We ran GGA-PBE on Si2GeC in P-4m2 (remark: doubtful: the cell and its end members may not have kept one structure) and found that its ΔE_mix vs. F-43m SiC and F-43m SiGe is 426.6 meV/atom.